Calculated properties

| formula | symmetry | case | theory | remark | result |
|---|---|---|---|---|---|
| 4H-SiC | P63mc | Sc on Si's site next to interstitial C, in its lowest form at each charge | HSE06 | not checked against measurements | formation energy relative to the unstrained crystal at -1.5% hydrostatic volume strain, charge -1, Fermi energy at the valence band edge 429 meV; formation energy relative to the unstrained crystal at +1.5% hydrostatic volume strain, charge -1, Fermi energy at the valence band edge -420 meV; E<sub>form</sub>(ε<sub>biax</sub> = -2%) − E<sub>form</sub>(ε<sub>biax</sub> = 0), (001) plane, q = -1, E<sub>F</sub> = E<sub>V</sub> 1254 meV; E<sub>form</sub>(ε<sub>biax</sub> = +2%) − E<sub>form</sub>(ε<sub>biax</sub> = 0), (001) plane, q = -1, E<sub>F</sub> = E<sub>V</sub> -1403 meV; ΔE<sub>form</sub> (-1% strain, uniaxial stress ∥ [100], q = -1, E<sub>F</sub> at VBM, most stable orientation) 96 meV; ΔE<sub>form</sub> (+1% strain, uniaxial stress ∥ [100], q = -1, E<sub>F</sub> at VBM, most stable orientation) -355 meV |
| AcBbA BcCaB to AcBbA CaAbC sliding transition in a bilayer of α-In<sub>2</sub>Se<sub>3</sub>-type In<sub>2</sub>S<sub>3</sub> with the fourfold sides facing | - | 1 GPa pressure applied perpendicular to the layers, first letter is the lowest site, anion sites in capitals | r2SCAN+rVV10 | this method missed its lab check; a layer's own planes slip at some shifts, so it may keep its form only by symmetry | shear soliton width (Frenkel-Kontorova model) 2.97 nm |
| hydrolytic scission of the Si–O linkage of Si(NH<sub>2</sub>)<sub>2</sub>(OH)-OSiH<sub>3</sub>, a molecular model of silicon oxynitride, facilitated by H<sub>3</sub>PO<sub>4</sub> in aqueous medium | - | 1 M etchant, 3 more waters treated explicitly, associative channel | LC-ωPBE-D3(BJ)/SMD//B3LYP-D4 | this method missed its lab check | G(INT4, adduct) − G(separated reactants) at 25 °C -69.7 kJ mol⁻¹ |
| HfO<sub>2</sub>(001) (monoclinic, fluorinated, bridging F: 7.6 nm⁻²) | - | F atom (bonded to Si; one of 2 alike) of intact adsorbed SiF4, coverage 0.95 × 10¹⁴ cm⁻² | r2SCAN on r2SCAN+rVV10 geometries | one of several forms of this termination; the surface is metastable, as it has a lower form; at best metastable, as a reacted form is lower | net Bader charge of the fluorine atom in the ground state -0.81 e; F Bader charge (core-hole state, incl. hole charge) 0.01 e; Bader electron gain ΔN of the adsorbate in response to core ionization (overestimates the transferred charge) 0.13; range of initial-state F 1s core-level shifts among like atoms (max − min) 0.15 eV |
| h-boron nitride | #194 | aluminum–carbon complex (Al<sub>B</sub>–C<sub>B</sub>), at the measured lattice, charge 0, spin 1/2, about C1 symmetry, nucleus: Al with 4 N at 1.75 to 2.09 Å, part of the defect, 2.72 Å from the atom with the most spin | PBEsol on HSE06 geometries | the isotropic part lacks core polarization | isotropic component of the aluminum-27 hyperfine interaction 24.5 MHz; ²⁷Al dipolar hyperfine coupling b (A<sub>∥</sub> = a<sub>iso</sub> + 2b) 2.70 MHz |
| single Mg atom adsorbed on monolayer 1T-HfS<sub>2</sub> | - | - | r2SCAN+rVV10 | may depend on the cell and k-mesh | closest S separation at the diffusion saddle point (lowest-barrier hop) 2.49 Å; transition-state height above the clean surface's topmost atom, for the lowest-barrier hop 1.68 Å; Bader charge at the saddle point of the lowest-barrier hop 1.08 e; Hirshfeld spin moment (absolute value) of the diffusing adatom at the top of the lowest hopping barrier 0.69 μB |
| amorphous 1:1:4 indium-gallium-zinc oxide | - | Zn atom (bonded to 4 O; 2.86 Å from the defect) at an O vacancy with one H 4.2 Å away (charge -1; as H on metal; the missing O was bonded to 4 Zn; the metals nearest to the vacant site are Zn at 1.5 Å, Zn at 1.7 Å, In at 2.1 Å, Zn at 2.7 Å and Zn at 3.3 Å) | HSE06 on r2SCAN geometries | such values missed their lab check; a learned potential made the glass; it may ionize in a larger cell; metals trap two of the electrons, and in HSE06 such forms are almost never as stable as charge +1; the sign means little, as η is near 1 | ⁶⁷Zn quadrupole coupling C_Q (eQV_zz/h) 24.4 MHz |
| bare Cu(111) | - | In atom (bonded to 3 C, and to 3 Cu of the surface) of intact adsorbed InCp, coverage 1.14 per nm² | r2SCAN ΔSCF on r2SCAN+rVV10 geometries | not checked against measurements | core-level In 3d5/2 binding-energy shift (relative to In bonded to 5 C in gaseous InCp, after adding the adsorbate-free surface's work function) -1.45 eV; initial-state part of the In 3d5/2 shift (relative to In bonded to 5 C in gaseous InCp, after adding the adsorbate-free surface's work function) 1.65 eV; final-state (screening) part of the In 3d5/2 shift (relative to In bonded to 5 C in gaseous InCp, after adding the adsorbate-free surface's work function) -3.10 eV |